LC-ωPBE-D3(BJ)/SMD//B3LYP-D4 gives the aqueous Ge(OH)3-OGe(OH)3 + H3PO4 reaction (Ge–O cleavage, GeO2 cluster model) (6 additional explicit H₂O, etchant at 1 mol L⁻¹, associative reaction path) (remark: this method missed its lab check) a ΔG of the reactant complex vs. separated reactants (25 °C) of 15.1 kJ/mol, a Gibbs energy of activation Δ‡G for TS1 measured from the isolated reactants (formation of the Ge-O bond, 25 °C) of 41.3 kJ/mol, a relative Gibbs energy of intermediate 1 (adduct, 25 °C, separated reactants = 0) of 31.8 kJ/mol, a ΔG(separated reactants → adduct Int2) at 25 °C of 31.6 kJ/mol and a G_rel of the product complex (25 °C, reference: infinitely separated reactants) of 6.5 kJ/mol. r2SCAN-D4/SMD//B3LYP-D4 predicts that aqueous-phase Si–H scission of SiF3-H by the NH2O⁻ ion (3 additional explicit H₂O, etchant at 1 mol L⁻¹, associative reaction path) (remark: this method missed its lab check) has a ΔG of the reactant complex vs. separated reactants (25 °C) of 32.2 kJ/mol, a relative Gibbs energy of intermediate 1 (adduct, 25 °C, separated reactants = 0) of -68.1 kJ/mol, a Gibbs free energy of TS2 (Si–O bond formation) relative to the separated reactants at 25 °C of -48.5 kJ/mol, a ΔG(separated reactants → adduct Int2) at 25 °C of -49.6 kJ/mol, a G(TS3, H transfer) − G(isolated reactants) at 25 °C of -54.3 kJ/mol and a relative Gibbs energy of intermediate 3 (adduct, 25 °C, separated reactants = 0) of -65.1 kJ/mol. r2SCAN-D4/SMD//B3LYP-D4 predicts that the aqueous InCl2(H2O)-OIn(OH)2(H2O) + H3PO4 reaction (In–O cleavage, In2O3 cluster model) (3 additional explicit waters, etchant concentration 1 mol/L, via initial coordination of the entering group to the metal) (remark: this method missed its lab check; includes the metal's uptake of water; the metal may hold too few waters; forms with a further bridge, which can be much lower, were left out) has a ΔG of the reactant complex vs. separated reactants (25 °C) of -64.6 kJ/mol, a G(intermediate) − G(separated reactants) at 25 °C (bond intact, new non-aqua ligand on the metal) of -108.2 kJ/mol, a ΔG‡ of the second TS (In–O scission with H transfer, 25 °C) measured from the separated reactants of -76.8 kJ/mol and a G_rel of the product complex (25 °C, reference: infinitely separated reactants) of -90.0 kJ/mol. LC-ωPBE-D3(BJ)/SMD//B3LYP-D4 predicts that the aqueous cleavage of the Si-Si bond of SiH(SiH3)2-SiH3 (a cluster model of silicon) by water (no further explicit waters, etchant at 1 mol/L, direct path with no adduct) (remark: this method missed its lab check) has a ΔG of the reactant complex vs. separated reactants (25 °C) of 8.7 kJ/mol, a ΔGTS (relative to separated reactants, Si-O formation, Si-Si cleavage, H transfer, T = 25 °C) of 196.9 kJ/mol and a G_rel of the product complex (25 °C, reference: infinitely separated reactants) of -22.9 kJ/mol. PBE0-D3(BJ)/SMD//B3LYP-D4 predicts that the aqueous cleavage of the Si-Ge bond of Si(GeH3)3-GeH3 (a cluster model of SiGe) by HF2⁻ with NH4⁺ (3 further explicit waters, etchant at 1 mol/L, its parts already together, direct path with no adduct) (remark: this method missed its lab check) has a ΔG of the reactant complex vs. separated reactants (25 °C) of 24.2 kJ/mol, a Gibbs free energy of the first transition state (Si–F formation, Si–Ge cleavage and H transfer) relative to the separated reactants at 25 °C of 120.7 kJ/mol, a G(intermediate) − G(separated reactants) at 25 °C (bond broken, new group on the center) of 106.2 kJ/mol, a Gibbs energy ΔG of transition state 2 (transfer of hydrogen) relative to the infinitely separated reactants at 25 °C of 111.5 kJ/mol and a G_rel of the product complex (25 °C, reference: infinitely separated reactants) of 22.9 kJ/mol. LC-ωPBE-D3(BJ)/SMD//B3LYP-D4 gives Ge–Si bond oxidation in Ge(SiH3)(OH)F-SiH3 (SiGe cluster model) by aqueous H2O2 (with 3 extra water molecules treated explicitly, 1 mol L⁻¹ etchant, oxidation via a multistep mechanism) (remark: this method missed its lab check) a ΔG of the reactant complex vs. separated reactants (25 °C) of 21.0 kJ/mol, a Gibbs free energy of the first intermediate (bond intact) relative to the separated reactants at 25 °C of 77.8 kJ/mol, a Gibbs free energy of the second intermediate (bond cleaved, nothing in its place) relative to the separated reactants at 25 °C of 52.0 kJ/mol, a Gibbs energy of the third transition state relative to the separated reactants (Ge-O forms, O-O breaks and 3 H transfers, 25 °C) of 107.3 kJ/mol and a G_rel of the product complex (25 °C, reference: infinitely separated reactants) of -429.1 kJ/mol. LC-ωPBE-D3(BJ)/SMD//B3LYP-D4 predicts that the aqueous cleavage of the Si-N bond of Si(CH2SiH3)(OH)2-NHSiH3 (a cluster model of SiCN) by OH⁻ with N(CH3)4⁺ (3 further explicit waters, etchant at 1 mol/L, its parts already together, associative path) (remark: this method missed its lab check) has a ΔG of the reactant complex vs. separated reactants (25 °C) of -11.6 kJ/mol, a Gibbs energy of activation Δ‡G for TS1 measured from the isolated reactants (formation of the Si-O bond, 25 °C) of 50.6 kJ/mol, a relative Gibbs energy of intermediate 1 (adduct, 25 °C, separated reactants = 0) of 23.7 kJ/mol, a Gibbs energy ΔG of transition state 2 (transfer of hydrogen) relative to the infinitely separated reactants at 25 °C of 52.2 kJ/mol, a ΔG(separated reactants → adduct Int2) at 25 °C of 46.4 kJ/mol and a Gibbs free energy of TS3 (Si-N bond cleavage) relative to the separated reactants at 25 °C of 55.6 kJ/mol. r2SCAN-D4/SMD//B3LYP-D4 gives the aqueous oxidation of the Si-Si bond of Si(OH)3-SiH2BH3⁻ (a cluster model of boron-doped silicon) by H2O2 (oxidation by a one-step mechanism, 1 mol dm⁻³ etchant, 3 explicit water molecules added) (remark: this method missed its lab check) a ΔG of the reactant complex vs. separated reactants (25 °C) of 10.8 kJ/mol, a ΔGTS relative to separated reactants, 2 Si-O bond formations, Si-Si scission, O-O scission and transfer of 3 H, 25 °C of 71.1 kJ/mol and a G_rel of the product complex (25 °C, reference: infinitely separated reactants) of -529.2 kJ/mol.